| crystal | symmetry | case | method | result |
|---|---|---|---|---|
| Ba5Mg | C2/m | - | DFT (r2SCAN) | density of states within about 0.2 eV of the Fermi level 1.458 states/eV per atom; shear modulus (Hill average) 5.91 GPa; Young's modulus (Hill average) 14.47 GPa; Poisson's ratio (Hill average) 0.224; longitudinal speed of sound in a polycrystal 2.212 km/s; transverse speed of sound in a polycrystal 1.319 km/s |
| Au2CoPdSn4 | C2/m | ε_biax = -2.4% in the (100) plane, all other strains zero | DFT-PBEsol | density of states within about 0.2 eV of the Fermi level 0.489 states/eV per atom; energy relative to the unstrained cell 19.32 meV/atom; mean in-plane stress, positive in tension -6.859 GPa |
| Bi2MgSn | P4/mmm | - | hybrid DFT (HSE06) | density of states within about 0.2 eV of the Fermi level 0.424 states/eV per atom; mean Fermi velocity 10.07 10⁵ m/s |
| CuH6Pb | R-3m | - | TASK | density of states within about 0.2 eV of the Fermi level 0.147 states/eV per atom |
| Al2GeO6Zn | P-6m2 | - | DFT-PBEsol | density of states within about 0.2 eV of the Fermi level 0.082 states/eV per atom |
| CMn2Si2Ti2 | I4/mmm | - | DFT-PBEsol | density of states within about 0.2 eV of the Fermi level 0.738 states/eV per atom; spin polarisation near the Fermi level -8.23 %; shear modulus (Hill average) 106.0 GPa; Young's modulus (Hill average) 269.6 GPa; elastic constant C11 402.6 GPa; elastic constant C12 129.9 GPa |
| In3Nb5 | Cmmm | - | r²SCAN-L | density of states within about 0.2 eV of the Fermi level 0.617 states/eV per atom |
| Co3NiPt2 | C2/m | - | TASK | density of states within about 0.2 eV of the Fermi level 1.003 states/eV per atom; spin polarisation near the Fermi level -73.56 %; largest spin moment on one atom 2.091 μB |
| TiW2Al5 | P4/mmm | +1% uniaxial strain along [110], other dimensions held | LAK | density of states within about 0.2 eV of the Fermi level 0.510 states/eV per atom |
| Co3Ge3NiSiTi2 | P1 | +2% [100] uniaxial strain, lateral dimensions fixed | DFT-PBEsol | density of states within about 0.2 eV of the Fermi level 0.790 states/eV per atom; energy relative to the unstrained cell 4.500 meV/atom; uniaxial stress, positive in tension 5.158 GPa |
| Ni2SnCuIn2 | P3m1 | - | vdW-DF2 | density of states within about 0.2 eV of the Fermi level 0.550 states/eV per atom |
| Ta2MnNi | P4/mmm | on the lattice of Ta2MnRu | DFT (r2SCAN) | density of states within about 0.2 eV of the Fermi level 0.980 states/eV per atom; mean Fermi velocity 2.966 10⁵ m/s |